Simulation summary

crystal; symmetry; case; method; remark; result
Ni6BBi2; Fm-3m; -; PET-OMat-S (machine-learned potential); -; "shear modulus (Hill average) 4.83 GPa; Young's modulus (Hill average) 14.32 GPa; elastic constant C11 129.9 GPa; elastic constant C12 129.1 GPa; elastic constant C44 14.13 GPa; Poisson's ratio (Hill average) 0.481"
Mo2CrTiN4; P-3m1; -; r2SCAN+rVV10; -; density of states within about 0.2 eV of the Fermi level 0.426 states/eV per atom
V2Al5Fe; Cmmm; at 10 GPa; GGA-PBEsol; -; volume 13.2 Å³/atom
PtPdIn4; P4/mmm; -; PET-OMat-S (machine-learned potential); -; "shear modulus (Hill average) 25.95 GPa; Young's modulus (Hill average) 69.80 GPa; elastic constant C11 112.6 GPa; elastic constant C12 53.73 GPa; elastic constant C13 58.77 GPa; elastic constant C33 107.9 GPa"
monoclinic ordered Hf0.25Zr0.75N; C2/m, no. 12; -; rev-vdW-DF2; -; density of states within about 0.2 eV of the Fermi level 0.320 states/eV per atom
triclinic PbHgZn2Te2Se2; P1, no. 1; -; MACE-MPA-0 (machine-learned potential); -; "shear modulus (Hill average) 8.40 GPa; Young's modulus (Hill average) 22.61 GPa; Poisson's ratio (Hill average) 0.346; longitudinal speed of sound in a polycrystal 2.389 km/s; transverse speed of sound in a polycrystal 1.158 km/s; elastic Debye temperature 122.6 K"
Nb3Ta2Mo2; R-3m; on the lattice of Nb3Ru2Mo2; GGA-PBEsol; -; "density of states within about 0.2 eV of the Fermi level 0.821 states/eV per atom; shear modulus (Hill average) 79.34 GPa; Young's modulus (Hill average) 217.9 GPa; elastic constant C11 381.7 GPa; elastic constant C12 239.2 GPa; elastic constant C13 241.5 GPa"
monoclinic KRb5Ag2Br4; C2/m, no. 12; ε_[100] = -1.5%, uniaxial; HSE; -; "longest distance from Rb to its first shell of neighbours 3.655 Å; mean transverse strain 0.464 %"
tetragonal Cr5Re2; I4/mmm, no. 139; -; r²SCAN; -; "density 12.23 g/cm³; mean distance to the nearest neighbour 2.475 Å; lattice constant a 2.864 Å; lattice constant c 20.92 Å; mean distance from the Re site to its 13 nearest neighbours 2.731 Å"
monoclinic Pt2Cu4Al; C2/m, no. 12; -; TM; doubtful: it includes the strain energy of another functional's geometry; energy of formation -0.28 eV/atom
Pb5Cd2Se2Te5; R3m; -; MACE-MPA-0 (machine-learned potential); without LO-TO splitting; top optical phonon 157 cm-1
Ti2PSb; P63/mmc; -1% uniaxial strain along [11-20]; PET-OMat-S (machine-learned potential); -; "energy relative to the unstrained cell 0.843 meV/atom; uniaxial stress, positive in tension -1.503 GPa"
trigonal HfTaCN; P3m1, no. 156; -; r²SCAN; -; energy of formation -0.83 eV/atom
monoclinic Au4AgAl; C2/m, no. 12; -; LDA; -; density of states within about 0.2 eV of the Fermi level 0.298 states/eV per atom
tetragonal Sr2Mg5Si3; P4mm, no. 99; -; r2SCAN+D4; -; density of states within about 0.2 eV of the Fermi level 0.215 states/eV per atom
monoclinic Mg4ZnCdO6; C2, no. 5; ε_[010] = +1%, uniaxial; HSE; -; volume 10.1 Å³/atom
gray As; R-3m; +2% uniaxial strain along [1-100], other dimensions held; r2SCAN+D3(BJ); -; lowest optical phonon at the zone centre (negative if imaginary) 177.6 cm⁻¹
orthorhombic AgCuZnSnTe4; Ama2, no. 40; -; PET-OMAD-S (machine-learned potential); -; "transverse speed of sound in a polycrystal 1.538 km/s; elastic Debye temperature 166.4 K"
trigonal HfCr3Al2C2; P3m1, no. 156; -; GGA-PBEsol; -; volume 12.1 Å³/atom
Cd5OTe4; I-4m2; -2.4% uniaxial strain along [001]; GGA-PBEsol; -; volume 29.1 Å³/atom
CrMn2Pt; Fm-3m; on the lattice of CrMn2Co; r²SCAN; doubtful; bulk modulus 192 GPa
triclinic manganese fluorotitanate; P-1, no. 2; ε_biax = -3% in the (010) plane, all other strains zero; HSE12s; -; calculated band gap 4.11 eV
rhombohedral LaYScAlO6; R3, no. 146; ε_[11-20] = -0.5%, uniaxial; HSE; -; calculated band gap 5.98 eV
hexagonal V2CO; P63/mmc, no. 194; +3.6% [0001]/[1-100] shear strain; r²SCAN; -; "mean distance to the nearest neighbour 2.025 Å; shortest distance from V to its first shell of neighbours 1.985 Å; longest distance from V to its first shell of neighbours 2.277 Å"
monoclinic Tl3AsSeS2; Cm, no. 8; -; r²SCAN; -; calculated band gap 1.15 eV
triclinic AlPS2Se2; P1, no. 1; -; r²SCAN; -; mean electron mass 0.77 m_e
orthorhombic Ti3Pt3Ge2Si; Imm2, no. 44; -; MACE-MPA-0 (machine-learned potential); -; volume 17.7 Å³/atom
tetragonal AgRuNi2C; P4/mmm, no. 123; cell parameters taken from MgRuNi2C; AM05; doubtful; net moment 0.00 μB/atom
tetragonal CuAl3As2S2; P-4m2, no. 115; -; GGA-PBEsol; -; volume 20.4 Å³/atom
U3ReO12; Im-3m; +2.25% biaxial strain in the (110) plane, other dimensions held; LDA+U; -; largest spin moment on one atom 0.822 μB
Cd5S2Se3; I4/mmm; -3.6% uniaxial strain along [001]; PET-OMat-S (machine-learned potential); -; "energy relative to the unstrained cell 9.355 meV/atom; uniaxial stress, positive in tension -3.839 GPa"
orthorhombic Ga3BP4; Amm2, no. 38; -; GFN1-xTB (tight binding); -; volume 19.9 Å³/atom